Calculated properties

LAK + Landauer transport predicts that the Cl-intercalated hcp Ru(10-10) / hcp Ru(10-10) junction at 6.9 Cl atoms per nm² (listed in order from bottom to top, close-packed rows aligned in plane) (remark: the same calculation in r2SCAN missed its lab check on sharp joins of pure metals; an idealized interface) has a specific resistance of 1.16 fΩ m², a mean electron reflection probability of 62.2 % and a Landauer conductance per area of 0.5358 ×10¹⁵ S/m².
r²SCAN + Landauer transport predicts that Ru(0001)/TiN(111)(11 atomic planes, N-terminated, rock salt)/Ru(0001), with hcp Ru on both sides (layers named in order from the bottom, domain matching 9:7:9 in surface cells, strain within 1.6%, close-packed rows offset in azimuth by 19° then 19° relative to the preceding layer) (remark: this method missed its lab check on sharp joins of pure metals; an idealized interface) has a specific resistance of 2.19 fΩ m², a mean electron reflection probability of 78.9 % and a Landauer conductance per area of 0.3608 ×10¹⁵ S/m².
LAK + Landauer transport predicts that the Σ27 (552)[1-10] symmetric tilt grain boundary in bcc W (remark: the same calculation in r2SCAN missed its lab check) has a specific resistance of 2.24 fΩ m², a mean electron reflection probability of 61.7 % and a Landauer conductance per area of 0.2752 ×10¹⁵ S/m².
r²SCAN + Landauer transport gives the C11b MoSi2(110)/C/C11b MoSi2(110) junction with 11.3 C atoms/nm² (listed in order from bottom to top, close-packed rows aligned in plane) (remark: this method missed its lab check on sharp joins of pure metals; an idealized interface; sensitive to the cell, as the crystal has few channels; a lower structure may exist) a specific resistance of 7.68 fΩ m², a mean electron reflection probability of 46.3 % and a Landauer conductance per area of 0.06029 ×10¹⁵ S/m².
LAK + Landauer transport gives the fcc Cu(111) / hcp Ru(0001) junction (listed from the bottom up, coherent, strained by up to 3.5%, close-packed rows parallel) (remark: the same calculation in r2SCAN missed its lab check; an idealized interface) a specific resistance of 1.12 fΩ m², a mean electron reflection probability (incident from the lower Cu) of 51.3 %, a mean electron reflection probability (incident from the upper Ru) of 69.1 % and a Landauer conductance per area of 0.5395 ×10¹⁵ S/m².
PBEsol + Landauer transport predicts that the Σ97 (940)[001] symmetric tilt grain boundary in fcc Al (remark: the same calculation in r2SCAN missed its lab check) has a specific resistance of 0.367 fΩ m², a mean electron reflection probability of 35.5 % and a Landauer conductance per area of 0.9672 ×10¹⁵ S/m².
LAK + Landauer transport gives the interface between hcp Ti(0001) and fcc Al(111) (ordered bottom → top, strained ≤2%, close-packed directions in parallel) (remark: the same calculation in r2SCAN missed its lab check; an idealized interface) a specific resistance of 3.38 fΩ m², a mean electron reflection probability (incident from the lower Ti) of 66.2 %, a mean electron reflection probability (incident from the upper Al) of 83.2 % and a Landauer conductance per area of 0.2211 ×10¹⁵ S/m².
r²SCAN + Landauer transport predicts that the Σ19 (331)[1-10] symmetric tilt grain boundary in CsCl-type RuAl (remark: this method missed its lab check on pure metals' clean boundaries) has a specific resistance of 1.06 fΩ m², a mean electron reflection probability of 59.2 % and a Landauer conductance per area of 0.5601 ×10¹⁵ S/m².
LAK + Landauer transport gives the Σ37 (610)[001] symmetric tilt grain boundary in fcc Cu (remark: the same calculation in r2SCAN missed its lab check) a specific resistance of 0.0967 fΩ m², a mean electron reflection probability of 9.78 % and a Landauer conductance per area of 1.012 ×10¹⁵ S/m².
r²SCAN + Landauer transport gives the Σ9 (221)[1-10] symmetric tilt grain boundary in CsCl-type RhAl (remark: this method missed its lab check on pure metals' clean boundaries) a specific resistance of 2.25 fΩ m², a mean electron reflection probability of 48.6 % and a Landauer conductance per area of 0.2158 ×10¹⁵ S/m².
PBEsol + Landauer transport gives the Σ75 (7-51)[11-2] symmetric tilt grain boundary in fcc Ir (remark: the same calculation in r2SCAN missed its lab check) a specific resistance of 0.462 fΩ m², a mean electron reflection probability of 48.5 % and a Landauer conductance per area of 1.052 ×10¹⁵ S/m².
PBEsol + spin-orbit coupling + Landauer transport predicts that the Σ3 (11-1)/(-1-15)[1-10] asymmetric tilt grain boundary in rock-salt HfN (remark: the same calculation in r2SCAN missed its lab check on pure metals' clean boundaries) has a specific resistance of 1.75 fΩ m², a mean electron reflection probability (incident from the (11-1) grain) of 67.7 %, a mean electron reflection probability (incident from the (-1-15) grain) of 64.7 % and a Landauer conductance per area of 0.3774 ×10¹⁵ S/m².
LAK + Landauer transport predicts that the [1-10] Σ3 asymmetric tilt GB of face-centered cubic Au, boundary plane (110)/(114) (remark: the same calculation in r2SCAN missed its lab check) has a specific resistance of 0.137 fΩ m², a mean electron reflection probability (incident from the (110) grain) of 12.2 %, a mean electron reflection probability (incident from the (114) grain) of 9.51 % and a Landauer conductance per area of 0.7952 ×10¹⁵ S/m².
PBEsol + Landauer transport gives the Σ83 (119)[1-10] symmetric tilt grain boundary in rock-salt TiN (remark: the same calculation in r2SCAN missed its lab check on pure metals' clean boundaries) a specific resistance of 1.71 fΩ m², a mean electron reflection probability of 66.2 % and a Landauer conductance per area of 0.3864 ×10¹⁵ S/m².
PBEsol + spin-orbit coupling + Landauer transport gives the C11b WSi2(110) / about 10 Å of melt-quenched TiN / C11b WSi2(110) junction (lowest-E of 3 small models, layers in order from the bottom up, parallel close-packed rows) (remark: the same calculation in r2SCAN missed its lab check on sharp joins of pure metals; a learned potential made the glass; sensitive to the cell, as the crystal has few channels) a specific resistance of 13.6 fΩ m², a mean electron reflection probability of 64.2 % and a Landauer conductance per area of 0.04708 ×10¹⁵ S/m².
r²SCAN + Landauer transport gives the bcc W(110)/fcc Cu(111) interface with 3 O atoms/nm² (stack order bottom → top, 14:18 coincidence-lattice match, strained by at most 1.3%, twist angle 6° between consecutive crystals' close-packed rows) (remark: this method missed its lab check on sharp joins of pure metals; an idealized interface) a specific resistance of 1.73 fΩ m², a mean electron reflection probability (incident from the lower W) of 55.7 %, a mean electron reflection probability (incident from the upper Cu) of 68.0 % and a Landauer conductance per area of 0.3569 ×10¹⁵ S/m².
r²SCAN + Landauer transport predicts that the Mo2N (fcc metal with ordered N in half of its octahedral holes)(001) / fcc Ir(111) junction (stack order bottom → top, 6:17 coincidence-lattice match, strained by at most 1.6%, twist angle 4° between consecutive crystals' close-packed rows) (remark: this method missed its lab check on sharp joins of pure metals; an idealized interface; may not be converged; it has moments that may be an artifact; a lower structure may exist) has a specific resistance of 2.36 fΩ m², a mean electron reflection probability (incident from the lower Mo2N) of 57.7 %, a mean electron reflection probability (incident from the upper Ir) of 84.2 % and a Landauer conductance per area of 0.3005 ×10¹⁵ S/m².
r²SCAN + Landauer transport gives the (312) twin boundary in θ-CuAl2 (remark: this method missed its lab check on pure metals' clean boundaries; may include another fault beside the boundary) a specific resistance of 0.769 fΩ m², a mean electron reflection probability of 42.5 % and a Landauer conductance per area of 0.5518 ×10¹⁵ S/m².
PBEsol + spin-orbit coupling + Landauer transport gives the fcc Ir(111) / 1 atomic plane of bcc W(110) / fcc Ir(111) junction (bottom-up layer order, 15:14:15 surface meshes in the common cell, largest strain 1.8%, in-plane misorientation of close-packed rows 11° between layers 1 and 2 and 11° between layers 2 and 3, twinned electrodes) (remark: the same calculation in r2SCAN missed its lab check on sharp joins of pure metals; an idealized interface; a layer is distorted or partly rebuilt) a specific resistance of 1.02 fΩ m², a mean electron reflection probability of 64.6 % and a Landauer conductance per area of 0.6346 ×10¹⁵ S/m².
r²SCAN + Landauer transport gives the Al-terminated θ-CuAl2(110) / about 5 Å of melt-quenched TaN / Al-terminated θ-CuAl2(110) junction (average of 3 small cells, bottom to top, close-packed directions parallel) (remark: this method missed its lab check on sharp joins of pure metals; a learned potential made the glass; the film has reacted with the leads) a specific resistance of 3.53 fΩ m².
r²SCAN + Landauer transport gives the bcc W(110) / one sheet of 2H-TaS2 / bcc W(110) junction (listed from the bottom up, matched at 11:8:11 surface cells, strained by up to 2%, each crystal's close-packed rows turned from the last one's by 11° then 11°, taking the sheet's zigzag rows) (remark: this method missed its lab check on sharp joins of pure metals; an idealized interface) a specific resistance of 8.53 fΩ m², a mean electron reflection probability of 87.5 % and a Landauer conductance per area of 0.1027 ×10¹⁵ S/m².
PBEsol + Landauer transport predicts that the asymmetric 48.2° grain boundary (5 -7 1)/(-1 -1 1) (Σ15) in L12 Al3Sc (remark: the same calculation in r2SCAN missed its lab check on pure metals' clean boundaries) has a specific resistance of 1.97 fΩ m², a mean electron reflection probability (incident from the (5 -7 1) grain) of 53.3 %, a mean electron reflection probability (incident from the (-1 -1 1) grain) of 51.3 % and a Landauer conductance per area of 0.2658 ×10¹⁵ S/m².
PBEsol + spin-orbit coupling + Landauer transport gives the W-rich antiphase boundary on (0 0 1) with displacement vector 1/3[0 0 -1] in C11b WSi2 (remark: the same calculation in r2SCAN missed its lab check on pure metals' clean boundaries; sensitive to the cell, as the crystal has few channels) a specific resistance of 16.3 fΩ m², a mean electron reflection probability of 70.6 % and a Landauer conductance per area of 0.04323 ×10¹⁵ S/m².
r²SCAN + Landauer transport predicts that the Σ37 (750)[001] symmetric tilt grain boundary in bcc Nb (remark: this method missed its lab check) has a specific resistance of 0.484 fΩ m², a mean electron reflection probability of 47.7 % and a Landauer conductance per area of 0.9851 ×10¹⁵ S/m².